First-principles data

With LAK on r2SCAN geometries, we obtain for an O atom (bonded to 2 Ga and 1 Zn at 1.84 to 2.01 Å) in amorphous Ga-Zn oxide (Ga:Zn = 2:1) (defect-free, quenched sample 5) (remark: such values missed their lab check; a learned potential made the glass) a NQCC C_Q for ¹⁷O of 5.71 MHz. With r²SCAN, we obtain for an O atom (bonded to 4 In; 3.57 Å from the defect) at interstitial H (charge -1; as a hydroxyl; nearest metals In at 2.5 Å, In at 2.6 Å, In at 2.8 Å, In at 2.9 Å and In at 3.0 Å) in a-In₂O₃ (remark: such values missed their lab check; a learned potential made the glass; it may ionize in a larger cell; metals trap two of the electrons, and in HSE06 such forms are almost never as stable as charge +1; includes a lasting rearrangement of the glass) a NQCC C_Q for ¹⁷O of 1.08 MHz and a ηQ of 0.68. Calculations on an O atom (bonded to 3 Ga at 1.81 to 2.06 Å) in amorphous InGaO_x (In/Ga = 1/5) (defect-free quenched configuration #3) with r2SCAN with semicore states (remark: such values missed their lab check; a learned potential made the glass) yield a NQCC C_Q for ¹⁷O of 5.19 MHz. With r²SCAN, we obtain for an O atom (bonded to 3 Ga; to 4 Ga without the defect; 1.72 Å from the defect) at an O vacancy holding one H (charge +1; as H on metal; the missing O was bonded to 3 Ga; nearest metals Ga at 1.8 Å, Ga at 2.1 Å, Ga at 2.4 Å, Ga at 3.2 Å and Ga at 3.5 Å) in a-Ga₂O₃ (remark: such values missed their lab check; a learned potential made the glass) a NQCC C_Q for ¹⁷O of 5.53 MHz and a ηQ of 0.58. With LAK on r2SCAN geometries, we obtain for an O atom (bonded to 2 In and 1 Ga at 1.83 to 2.15 Å) in amorphous InGaO_x (In/Ga = 1/1) (defect-free quenched configuration #8) (remark: such values missed their lab check; a learned potential made the glass) a NQCC C_Q for ¹⁷O of 3.89 MHz. With LAK on r2SCAN geometries, we obtain for an O atom (bonded to 2 In and 2 Zn; 2.45 Å from the defect) at interstitial H (charge +1; as a hydroxyl; nearest metals Zn at 2.5 Å, Zn at 2.5 Å, Zn at 2.5 Å, Zn at 2.6 Å and Zn at 2.8 Å) in non-crystalline In–Ga–Zn oxide with [In]:[Ga]:[Zn] = 5:1:6 (remark: such values missed their lab check; a learned potential made the glass; includes a lasting rearrangement of the glass) a NQCC C_Q for ¹⁷O of -1.83 MHz. Calculations on an O atom (bonded to 1 In and 3 Zn; 3.14 Å from the defect) at an O vacancy with one H 2.3 Å away (charge -1; as H on metal; the missing O was bonded to 1 In and 3 Zn; the metals nearest to the vacant site are In at 1.9 Å, Zn at 2.0 Å, Zn at 2.2 Å, Zn at 2.2 Å and In at 3.0 Å) in amorphous InZnO_x (In/Zn = 1/1) with LAK on r2SCAN geometries (remark: such values missed their lab check; a learned potential made the glass; it may ionize in a larger cell; metals trap two of the electrons, and in HSE06 such forms are almost never as stable as charge +1) yield a NQCC C_Q for ¹⁷O of -1.80 MHz. Calculations on an O atom (bonded to 1 In and 2 Ga; 3.44 Å from the defect) at interstitial H (charge +1; as a hydroxyl; nearest metals Ga at 2.3 Å, In at 2.8 Å, Ga at 3.0 Å, Zn at 3.1 Å and Ga at 3.2 Å) in non-crystalline In–Ga–Zn oxide with [In]:[Ga]:[Zn] = 1:4:1 with LAK on r2SCAN geometries (remark: such values missed their lab check; a learned potential made the glass; includes a lasting rearrangement of the glass) yield a NQCC C_Q for ¹⁷O of 4.93 MHz. With LAK on r2SCAN geometries, we obtain for an O atom (bonded to 1 In, 1 Ga and 1 Zn at 1.87 to 2.06 Å) in non-crystalline In–Ga–Zn oxide with [In]:[Ga]:[Zn] = 2:1:3 (defect-free quenched configuration #4) (remark: such values missed their lab check; a learned potential made the glass) a NQCC C_Q for ¹⁷O of 5.81 MHz. With LAK on r2SCAN geometries, we obtain for an O atom (bonded to 3 In at 2.07 to 2.12 Å) (the lower in coupling of 2 such) in amorphous In-Ga-Zn oxide (In:Ga:Zn = 10:1:1) (defect-free, quenched sample 6) (remark: such values missed their lab check; a learned potential made the glass; the sign means little, as η is near 1) a NQCC C_Q for ¹⁷O of -4.67 MHz. Calculations on an O atom (bonded to 2 In and 2 Zn; 2.99 Å from the defect) at interstitial H (charge -1; as H on metal; nearest metals In at 1.8 Å, Zn at 2.7 Å, In at 2.8 Å, Zn at 2.9 Å and Zn at 2.9 Å) in amorphous InZnO_x (In/Zn = 1/5) with r²SCAN (remark: such values missed their lab check; a learned potential made the glass; usually not the lowest form at this charge; includes a lasting rearrangement of the glass) yield a NQCC C_Q for ¹⁷O of 2.37 MHz and a ηQ of 0.42. Calculations on an O atom (bonded to 2 In and 1 Ga; 3.60 Å from the defect) at an O vacancy holding two H (charge 0; as two H on metals; the missing O was bonded to 2 In and 1 Ga; nearest metals Ga at 1.8 Å, In at 2.1 Å, In at 2.5 Å, Ga at 3.0 Å and Zn at 3.0 Å) in non-crystalline In–Ga–Zn oxide with [In]:[Ga]:[Zn] = 2:3:1 with HSE06 on r2SCAN geometries (remark: such values missed their lab check; a learned potential made the glass) yield a NQCC C_Q for ¹⁷O of 5.41 MHz. Calculations on an O atom (bonded to 2 Ga and 1 Zn; 3.57 Å from the defect) at interstitial H (charge -1; as a hydroxyl; nearest metals Ga at 2.4 Å, Zn at 2.4 Å, In at 2.7 Å, Ga at 3.0 Å and Ga at 3.0 Å) in non-crystalline In–Ga–Zn oxide with [In]:[Ga]:[Zn] = 1:3:2 with r²SCAN (remark: such values missed their lab check; a learned potential made the glass; metals trap two of the electrons, and in HSE06 such forms are almost never as stable as charge +1) yield a NQCC C_Q for ¹⁷O of 4.63 MHz and a ηQ of 0.71. With LAK on r2SCAN geometries, we obtain for an O atom (bonded to 4 In; 3.89 Å from the defect) at an O vacancy (charge +2; the missing O was bonded to 3 In; nearest metals In at 2.2 Å, In at 2.5 Å, In at 3.1 Å, Ga at 3.5 Å and In at 3.5 Å) in non-crystalline In–Ga–Zn oxide with [In]:[Ga]:[Zn] = 3:1:1 (remark: such values missed their lab check; a learned potential made the glass) a NQCC C_Q for ¹⁷O of -2.39 MHz. With LAK on r2SCAN geometries, we obtain for an O atom (bonded to 4 Ga at 1.85 to 2.13 Å) (the lower in coupling of 2 such) in amorphous GaZnO_x (Ga/Zn = 5/1) (defect-free quenched configuration #8) (remark: such values missed their lab check; a learned potential made the glass) a NQCC C_Q for ¹⁷O of -2.84 MHz. Calculations on an O atom (bonded to 2 In and 2 Zn; 2.71 Å from the defect) at an O vacancy with one H 3.5 Å away (charge -1; as H on metal; the missing O was bonded to 1 In and 3 Zn; the metals nearest to the vacant site are Zn at 1.5 Å, Zn at 2.0 Å, Zn at 2.1 Å, In at 2.1 Å and In at 3.5 Å) in amorphous InZnO_x (In/Zn = 1/3) with r²SCAN (remark: such values missed their lab check; a learned potential made the glass; it may ionize in a larger cell; metals trap two of the electrons, and in HSE06 such forms are almost never as stable as charge +1) yield a NQCC C_Q for ¹⁷O of -1.53 MHz and a ηQ of 0.19. Calculations on an O atom (bonded to 4 In; 2.97 Å from the defect) at an O vacancy holding two H (charge 0; as two H on metals; the missing O was bonded to 3 In; nearest metals In at 1.8 Å, In at 2.2 Å, In at 2.3 Å, In at 3.1 Å and In at 3.3 Å) in amorphous InZnO_x (In/Zn = 5/1) with r²SCAN (remark: such values missed their lab check; a learned potential made the glass; includes a lasting rearrangement of the glass) yield a NQCC C_Q for ¹⁷O of -3.03 MHz and a ηQ of 0.60. Calculations on an O atom (bonded to 1 Ga and 3 Zn; 3.68 Å from the defect) at an O vacancy (charge 0; the missing O was bonded to 3 Zn; nearest metals Zn at 1.6 Å, Zn at 1.7 Å, Zn at 2.1 Å, Zn at 3.0 Å and Zn at 3.0 Å) in non-crystalline In–Ga–Zn oxide with [In]:[Ga]:[Zn] = 1:1:4 with r²SCAN (remark: such values missed their lab check; a learned potential made the glass) yield a NQCC C_Q for ¹⁷O of -2.84 MHz and a ηQ of 0.62. With r²SCAN, we obtain for an O atom (of a hydroxyl; neighbours Ga at 2.05 Å (which has 5 O), In at 2.20 Å (6 O), In at 2.47 Å (5 O); H at 1.000 Å; 1.0 Å from the defect) at interstitial H (charge +1; as a hydroxyl; nearest metals Ga at 2.4 Å, In at 2.6 Å, In at 2.7 Å, In at 2.9 Å and In at 3.1 Å) in amorphous InGaO_x (In/Ga = 3/1) (remark: such values missed their lab check; a learned potential made the glass) a NQCC C_Q for ¹⁷O of -4.45 MHz and a ηQ of 0.72. With HSE06 on r2SCAN geometries, we obtain for an O atom (bonded to 1 In and 2 Ga; to 2 In and 2 Ga without the defect; 1.82 Å from the defect) at an O vacancy (charge +2; the missing O was bonded to 1 In and 2 Ga; nearest metals Ga at 2.1 Å, In at 2.1 Å, Ga at 2.2 Å, Ga at 2.6 Å and Ga at 3.4 Å) in amorphous InGaO_x (In/Ga = 1/2) (remark: such values missed their lab check; a learned potential made the glass) a NQCC C_Q for ¹⁷O of 4.60 MHz. Calculations on an O atom (bonded to 3 In and 1 Ga; 2.26 Å from the defect) at interstitial H (charge -1; as a hydroxyl; nearest metals Zn at 2.5 Å, In at 2.6 Å, In at 2.7 Å, In at 2.7 Å and In at 2.7 Å) in amorphous InGaZnO4 (cooled at 3 K/ps) with LAK on r2SCAN geometries (remark: such values missed their lab check; a learned potential made the glass; metals trap two of the electrons, and in HSE06 such forms are almost never as stable as charge +1; includes a lasting rearrangement of the glass) yield a NQCC C_Q for ¹⁷O of -3.67 MHz. With HSE06 on r2SCAN geometries, we obtain for an O atom (bonded to 4 In; 3.15 Å from the defect) at interstitial H (charge -1; as H on metal; nearest metals Ga at 1.5 Å, In at 2.3 Å, Ga at 3.4 Å, Ga at 3.7 Å and Zn at 3.8 Å) in amorphous In-Ga-Zn oxide (In:Ga:Zn = 3:2:1) (remark: such values missed their lab check; a learned potential made the glass; usually not the lowest form at this charge; includes a lasting rearrangement of the glass) a NQCC C_Q for ¹⁷O of -3.06 MHz. With LAK on r2SCAN geometries, we obtain for an O atom (bonded to 1 In, 1 Ga and 1 Zn at 1.84 to 2.16 Å) in non-crystalline In–Ga–Zn oxide with [In]:[Ga]:[Zn] = 1:3:6 (defect-free quenched configuration #7) (remark: such values missed their lab check; a learned potential made the glass) a NQCC C_Q for ¹⁷O of 4.76 MHz. Calculations on an O atom (bonded to 4 Zn; 3.08 Å from the defect) at an O vacancy (charge 0; the missing O was bonded to 2 Ga and 1 Zn; nearest metals Ga at 1.5 Å, Ga at 1.7 Å, Zn at 2.0 Å, Zn at 3.5 Å and Ga at 3.6 Å) in non-crystalline In–Ga–Zn oxide with [In]:[Ga]:[Zn] = 1:1:2 with r²SCAN (remark: such values missed their lab check; a learned potential made the glass) yield a NQCC C_Q for ¹⁷O of 2.03 MHz and a ηQ of 0.57. With HSE06 on r2SCAN geometries, we obtain for an O atom (bonded to 1 In, 2 Ga and 1 Zn; 3.92 Å from the defect) at interstitial H (charge +1; as a hydroxyl; nearest metals Zn at 2.5 Å, Zn at 2.6 Å, In at 2.8 Å, In at 2.8 Å and In at 3.2 Å) in non-crystalline In–Ga–Zn oxide with [In]:[Ga]:[Zn] = 2:1:2 (remark: such values missed their lab check; a learned potential made the glass; includes a lasting rearrangement of the glass) a NQCC C_Q for ¹⁷O of 2.23 MHz. With HSE06 on r2SCAN geometries, we obtain for an O atom (bonded to 2 Ga and 1 Zn; 3.45 Å from the defect) at interstitial H (charge -1; as a hydroxyl; nearest metals Zn at 2.4 Å, Zn at 2.5 Å, Ga at 2.6 Å, Ga at 2.7 Å and Zn at 2.7 Å) in amorphous GaZnO_x (Ga/Zn = 1/1) (remark: such values missed their lab check; a learned potential made the glass; metals trap two of the electrons; includes a lasting rearrangement of the glass) a NQCC C_Q for ¹⁷O of 4.44 MHz. Calculations on an O atom (bonded to 4 Zn; 3.11 Å from the defect) at interstitial H (charge -1; as H on metal; nearest metals Zn at 1.8 Å, In at 2.0 Å, Zn at 2.8 Å, Zn at 3.0 Å and In at 3.0 Å) in amorphous In-Zn oxide (In:Zn = 1:2) with r²SCAN (remark: such values missed their lab check; a learned potential made the glass; usually not the lowest form at this charge) yield a NQCC C_Q for ¹⁷O of -3.32 MHz and a ηQ of 0.45. With LAK on r2SCAN geometries, we obtain for an O atom (bonded to 3 Zn at 1.90 to 1.94 Å) in amorphous GaZnO_x (Ga/Zn = 1/5) (defect-free quenched configuration #7) (remark: such values missed their lab check; a learned potential made the glass) a NQCC C_Q for ¹⁷O of 2.03 MHz. With LAK on r2SCAN geometries, we obtain for an O atom (bonded to 4 In; 3.60 Å from the defect) at an O vacancy (charge +2; the missing O was bonded to 1 In and 2 Ga; nearest metals Ga at 2.1 Å, Ga at 2.2 Å, In at 2.3 Å, Ga at 3.2 Å and In at 3.5 Å) in amorphous In-Ga oxide (In:Ga = 2:1) (remark: such values missed their lab check; a learned potential made the glass) a NQCC C_Q for ¹⁷O of 1.19 MHz. Calculations on an O atom (bonded to 1 In and 2 Ga; 2.54 Å from the defect) at interstitial H (charge -1; as H on metal; nearest metals Ga at 1.6 Å, Ga at 2.7 Å, Ga at 2.9 Å, Zn at 3.2 Å and Zn at 3.4 Å) in amorphous In-Ga-Zn oxide (In:Ga:Zn = 1:2:1) with LAK on r2SCAN geometries (remark: such values missed their lab check; a learned potential made the glass; usually not the lowest form at this charge) yield a NQCC C_Q for ¹⁷O of 4.98 MHz. With r2SCAN with semicore states, we obtain for an O atom (bonded to 2 In and 1 Zn at 1.99 to 2.09 Å) in amorphous InZnO_x (In/Zn = 2/1) (defect-free quenched configuration #7) (remark: such values missed their lab check; a learned potential made the glass) a NQCC C_Q for ¹⁷O of -2.94 MHz. With r²SCAN, we obtain for an O atom (bonded to 1 Ga and 2 Zn; 2.82 Å from the defect) at an O vacancy (charge 0; the missing O was bonded to 1 Ga and 2 Zn; nearest metals Zn at 1.6 Å, Zn at 1.6 Å, Ga at 1.6 Å, Zn at 3.3 Å and Zn at 3.4 Å) in amorphous GaZnO_x (Ga/Zn = 1/2) (remark: such values missed their lab check; a learned potential made the glass) a NQCC C_Q for ¹⁷O of 4.55 MHz and a ηQ of 0.81.